Formula  Case  Theory  Remark  Energy of the highest point on the proposed path relative to the reactants adsorbed separately [eV]
step AlBr(ad) + H(ad) → HBr(ad) + Al(ad) on the W (110) facet  -  rev-vdW-DF2  this method missed its lab check; probably too high; no saddle, and the path may rise further  2.24
CH3OH* + Cl* -> CH3O* + HCl* on Mo (111)  -  rev-vdW-DF2  this method missed its lab check; freeing the products takes more than this barrier; a lower minimum lies just before the saddle; no saddle was found on the path; a reactant or product has no intact minimum  1.33
MoO2(NH2)Br_ads + H_ads → MoO2(NH2)_ads + HBr_ads on Mo2N(001) (β phase, Mo/N-terminated)  -  rev-vdW-DF2  this method missed its lab check; the program warned about an electronic state; probably too high; no saddle, and the path may rise further; the top lies below the separated reactants or products  2.21
HCl(a) + O(a) → OH(a) + Cl(a) on Rh(111)  -  RPBE//rev-vdW-DF2  no saddle, as the path falls straight to the products  0.02
reaction Co(EtCp)2* + O* → Co(cyclo[C(CHCH3)CHCHCHCH])(EtCp)* + OH* on Co(0001)  -  rev-vdW-DF2  this method missed its lab check; no saddle, and the path may rise further  0.99
MoF5* + SiH3* → MoF4* + SiH3F* on tetragonal MoSi2(112) (Si termination)  -  r2SCAN+rVV10//rev-vdW-DF2  the same calculation in rev-vdW-DF2 missed its lab check; no saddle, as the path falls straight to the products; further bonds break past the saddle  0.84
the reaction WBr* + H* → W* + HBr* on Si-terminated tetragonal WSi2(112)  -  r2SCAN+rVV10//rev-vdW-DF2  the same calculation in rev-vdW-DF2 missed its lab check; no saddle was found on the path; the top lies below the separated reactants or products  3.15
formation of TaI* and HI* from TaI2* and H* on the nitrogen-terminated (10-11) facet of ε-TaN  -  rev-vdW-DF2  this method missed its lab check; no saddle, and the path may rise further  3.02
reaction Cu(Me-amd)* + O* → Cu* + CH3NC(CH3)(O)NCH3* on Cu(111)  Me-amd: N,N'-dimethylacetamidinate  r2SCAN+rVV10//rev-vdW-DF2  the same calculation in rev-vdW-DF2 missed its lab check; no saddle was found on the path  1.58
Al(CH3)3* + RuCl2(CO)3* → Al(CH3)3Cl* + RuCl(CO)3* step on the (100) surface of RuAl with Al termination  -  rev-vdW-DF2  this method missed its lab check; no saddle, as the path falls straight to the products; the top lies below the separated reactants or products  -0.09
reaction of adsorbed IrCl3 with adsorbed AlH2 to form adsorbed AlH2Cl and IrCl2 on Ir(111)  -  rev-vdW-DF2  this method missed its lab check; a bond is so stretched that an adsorbate may be little more than its pieces; no saddle, as the path falls straight to the products  0.27
the reaction TiNI* + H* → TiN* + HI* on N/Ti-terminated TiN(100)  -  r2SCAN+rVV10//rev-vdW-DF2  the same calculation in rev-vdW-DF2 missed its lab check; no saddle, and the path may rise further; the top lies below the separated reactants or products  2.42
reaction Ni(iPr-amd)* + H* → Ni* + HiPr-amd* on Ni/Si-terminated NiSi(111)  HiPr-amd: N,N'-diisopropylacetamidine, iPr-amd: N,N'-diisopropylacetamidinate  optB88-vdW//rev-vdW-DF2  the same calculation in rev-vdW-DF2 missed its lab check; no saddle was found on the path  1.95
Al(CH3CH(CH2)CH3)3 + ScI3 → Al(CH3CH(CH2)CH3)3I + ScI2 (all species adsorbed, Al3Sc(111), Al/Sc termination)  -  RPBE//rev-vdW-DF2  no saddle, and the path may rise further  0.84
the reaction TiCl* + H* → Ti* + HCl* on Si-terminated TiSi(210) (axes b < c < a)  -  r2SCAN+rVV10//rev-vdW-DF2  the same calculation in rev-vdW-DF2 missed its lab check; no saddle was found on the path  2.61
surface step IrH* + H* → Ir* + H2* on IrAl(110) terminated by both Al and Ir  -  optB88-vdW//rev-vdW-DF2  the same calculation in rev-vdW-DF2 missed its lab check; no saddle was found on the path  1.04
reaction AlF* + H* → Al* + HF* on Al/Rh-terminated RhAl(110)  -  RPBE//rev-vdW-DF2  no saddle was found on the path; the top lies below the separated reactants or products  2.41
reaction between surface-bound PtF6 and SiI3 yielding PtF5 and SiFI3 adsorbates on the Si-terminated (011) face of PtSi (axes chosen so that b < a < c)  -  rev-vdW-DF2  this method missed its lab check; a pose with a barely broken bond is lower; no saddle, as the path falls straight to the products; further bonds break past the saddle; the top lies below the separated reactants or products  -0.26
AlH(CH3)2Cl* + TiCl3* ⟶ Al(CH3)2Cl* + TiHCl3* step at the Al-terminated γ-TiAl (110) slab  -  rev-vdW-DF2  this method missed its lab check; a bond is so stretched that an adsorbate may be little more than its pieces; the barrier may be far too high, as the path may not begin at the reactant's lowest pose; the path may not begin at the reactant's pose; no saddle, as the path falls straight to the products  0.50
the reaction HfCl* + H* → Hf* + HCl* on Si-terminated HfSi(210) (axes b < c < a)  -  RPBE//rev-vdW-DF2  freeing the products takes more than this barrier; no saddle, and the path may rise further; a reactant or product has no intact minimum  2.45
reaction ScI3* + H* → ScI2* + HI* on Sc/Si-terminated ScSi(010) (axes c < a < b)  -  rev-vdW-DF2  this method missed its lab check; close to its periodic image, so may depend on the cell's size; no saddle, and the path may rise further; the top lies below the separated reactants or products  2.76